Compound, Case, Functional, Remark, ΔE_des of the etch product [eV]
fivefold site of ScF3(100), "reaction Sc(NH2)2* + F* → Sc vacancy + ScF(NH2)2(g) at a top Sc atom (originally bonded to 5 F), 1.62 nm^2 surface supercell", RPBE//r2SCAN+rVV10, not checked against measurements; includes a rearrangement of the surface; the vacancy's form may be peculiar to r2SCAN+rVV10, 4.70
surface-fluorinated monoclinic HfO2(-111) (F coverage: 18.3 atoms/nm²), "reaction Hf(acnac)* + 3 F* → Hf vacancy + HfF3(acnac)(g) (acnac = 4-iminopent-2-en-2-olate) at a top Hf atom (originally bonded to 6 F; already out on the surface, 6.3 Å from its lattice site), rebuilt surface geometry, in-plane cell area 1.31 nm²", ωB97M-V//r2SCAN+rVV10, "not checked against measurements; the surface has many rebuilt forms, and lower ones may exist; the surface is metastable, as it has a lower form", 3.24
(001) SnF4, "reaction Sn(Me2amd)3* + F* → Sn vacancy + SnF(Me2amd)3(g) (Me2amd = N,N'-dimethylacetamidinate) at a top Sn atom (originally bonded to 6 F), 1.65 nm^2 surface supercell", RPBE//r2SCAN+rVV10, not checked against measurements; a state may be metastable, 0.98
(110) CuCl, "reaction Cu(CF3COO)* → Cu vacancy + Cu(CF3COO)(g) at a top Cu atom (originally bonded to 3 Cl), 1.60 nm^2 surface supercell", ωB97M-V//r2SCAN+rVV10, "not checked against measurements; the whole slab distorted, so it may not be the real surface", 2.42
(-111) HfF4, "reaction Hf* + 4 F* → Hf vacancy + HfF4(g) at a top Hf atom (originally bonded to 6 F), 1.78 nm^2 surface supercell", RPBE//r2SCAN+rVV10, not checked against measurements, 1.16
(110) surface of α-PdCl2, "reaction Pd(C2H5)* + Cl* → Pd vacancy + PdCl(C2H5)(g) at a top Pd atom (originally bonded to 4 Cl), 1.55 nm^2 surface supercell", RPBE//r2SCAN+rVV10, not checked against measurements, 0.55
(111) SrF2, "reaction Sr(HCOO)2* → Sr vacancy + Sr(HCOO)2(g) at a top Sr atom (originally bonded to 7 F), 1.29 nm^2 surface supercell", HSE06-D3(BJ)//r2SCAN+rVV10, not checked against measurements, 5.63
W(110) with an adatom, "reaction W(CO)* → W(CO)(g) at the added W atom (originally bonded to 4 W), 1.77 nm^2 surface supercell", rev-vdW-DF2//r2SCAN+rVV10, not checked against measurements; a state may be metastable, 8.27